{"compound": "NbTiSiC", "space_group": "P-6m2", "system": "fixed TiNbGaC cell", "method": "HSE", "DOS within ~0.2 eV of EF [states/eV per atom]": 0.373}